Simulation summary

compound, space group, system, method, remark, result
D03 Ta₃W, -, interstitial F atom, r2SCAN, -, binding energy of one added F atom 0.99 eV; volume that one added F atom takes up 10.3 Å³; change of the cell's net moment with one F atom added 0.00 μB
Sc₂MgO, No. 166, interstitial F atom, r2SCAN, -, binding energy of one added F atom 4.94 eV; volume that one added F atom takes up 8.2 Å³; change of the cell's net moment with one F atom added 0.00 μB
B2 MnNi, Pm-3m, interstitial F, r2SCAN, with a doubt in its output, binding energy of one added F atom 0.26 eV
ZrTiN, Pmmn, interstitial F, r2SCAN, -, binding energy of one added F atom 3.87 eV; volume that one added F atom takes up 3.6 Å³; change of the cell's net moment with one F atom added 0.00 μB
SrMg₅Ge₂, No. 71, interstitial F atom, LDA, -, binding energy of one added F atom 5.04 eV; volume that one added F atom takes up 5.0 Å³; change of the cell's net moment with one F atom added 0.00 μB
YTa₂N₄, No. 63, interstitial F atom, r2SCAN, -, binding energy of one added F atom 0.67 eV; volume that one added F atom takes up 11.0 Å³; change of the cell's net moment with one F atom added 0.00 μB
Zr5NbC5, C2/m, interstitial F, r2SCAN, -, binding energy of one added F atom 4.59 eV; volume that one added F atom takes up 1.2 Å³; change of the cell's net moment with one F atom added 0.00 μB
orthorhombic Ag₃Sn, -, interstitial F atom, r2SCAN, -, binding energy of one added F atom 1.90 eV; volume that one added F atom takes up 18.5 Å³; change of the cell's net moment with one F atom added 0.00 μB
Zn₄TeSe₃, No. 160, interstitial F atom, r²SCAN+rVV10, -, binding energy of one added F atom 2.17 eV; volume that one added F atom takes up 1.7 Å³; change of the cell's net moment with one F atom added 0.00 μB
Sr₄Bi₆O₁₉, No. 197, interstitial F atom, r2SCAN, with the framework broken, binding energy of one added F atom 1.81 eV
Ta₃Al₂N, No. 213, interstitial F atom, r2SCAN, -, binding energy of one added F atom 0.85 eV; volume that one added F atom takes up 9.2 Å³; change of the cell's net moment with one F atom added 0.00 μB
HfTi4N4, I4/m, interstitial F, r2SCAN, -, binding energy of one added F atom 3.27 eV; volume that one added F atom takes up 3.8 Å³; change of the cell's net moment with one F atom added 0.00 μB
NbPd₄Pt₄, No. 139, interstitial F atom, r2SCAN, -, binding energy of one added F atom -1.03 eV; volume that one added F atom takes up 15.4 Å³; change of the cell's net moment with one F atom added 0.00 μB
MgSi, No. 11, interstitial F atom, r2SCAN, -, binding energy of one added F atom 4.00 eV; volume that one added F atom takes up 10.1 Å³; change of the cell's net moment with one F atom added 0.00 μB
Ti₆N, No. 162, interstitial F atom, r2SCAN, -, binding energy of one added F atom 4.17 eV; volume that one added F atom takes up 3.6 Å³; change of the cell's net moment with one F atom added 0.00 μB
Sr₂CuAl₇, No. 115, interstitial F atom, r2SCAN, with the framework broken, binding energy of one added F atom 3.93 eV
CsC₂N₅, No. 15, interstitial F atom, r2SCAN, -, binding energy of one added F atom 0.96 eV; volume that one added F atom takes up 8.2 Å³; change of the cell's net moment with one F atom added 1 μB
Zr₅RuSb₂, No. 140, interstitial F atom, PBEsol, -, binding energy of one added F atom 4.58 eV; volume that one added F atom takes up 6.7 Å³; change of the cell's net moment with one F atom added 0.00 μB
ZnRuO₄, No. 13, interstitial F atom, r2SCAN, "with one O atom pushed out of its site, with the framework broken", binding energy of one added F atom 0.24 eV
rock-salt CrN, -, interstitial F atom, r2SCAN, with the framework broken, binding energy of one added F atom -3.26 eV
CaNbB₄, No. 191, interstitial F atom, r2SCAN, -, binding energy of one added F atom 1.44 eV; volume that one added F atom takes up 11.9 Å³; change of the cell's net moment with one F atom added 0.00 μB
Ni₃B, No. 62, interstitial F atom, r2SCAN, -, binding energy of one added F atom -1.09 eV; volume that one added F atom takes up 11.8 Å³; change of the cell's net moment with one F atom added 1.14 μB
Ta4GaC3, P63/mmc, interstitial F, PBEsol, -, binding energy of one added F atom 1.83 eV; volume that one added F atom takes up 6.6 Å³; change of the cell's net moment with one F atom added 0.00 μB
Lu4Al2O9, P21/c, interstitial F, r2SCAN, with the framework broken, binding energy of one added F atom 1.74 eV
Sc₅Si₃, No. 193, interstitial F atom, r2SCAN, -, binding energy of one added F atom 5.40 eV; volume that one added F atom takes up -2.4 Å³; change of the cell's net moment with one F atom added 0.00 μB
ThUCu₄Si₄, No. 123, interstitial F atom, r2SCAN, with the framework broken, binding energy of one added F atom 1.45 eV
WC-type NbN, -, interstitial F atom, r2SCAN, -, binding energy of one added F atom -0.45 eV; volume that one added F atom takes up 10.5 Å³; change of the cell's net moment with one F atom added 0.00 μB
Fe₅AlSi₄, No. 123, interstitial F atom, r2SCAN, -, binding energy of one added F atom -0.99 eV; volume that one added F atom takes up 12.0 Å³; change of the cell's net moment with one F atom added 0.00 μB
Gd₂Si₂O₇, No. 14, interstitial F atom, r2SCAN, -, binding energy of one added F atom 0.19 eV; volume that one added F atom takes up 13.2 Å³; change of the cell's net moment with one F atom added 1 μB
ZrTa₂C, No. 65, interstitial F atom, r2SCAN, -, binding energy of one added F atom 2.08 eV; volume that one added F atom takes up 10.0 Å³; change of the cell's net moment with one F atom added 0.00 μB
V8C7, P4332, interstitial F, r2SCAN, -, binding energy of one added F atom 2.87 eV; volume that one added F atom takes up 5.3 Å³; change of the cell's net moment with one F atom added 0.00 μB
Mn₅GeSi₂, No. 38, interstitial F atom, r2SCAN, -, binding energy of one added F atom 2.56 eV; volume that one added F atom takes up 9.5 Å³; change of the cell's net moment with one F atom added 1.53 μB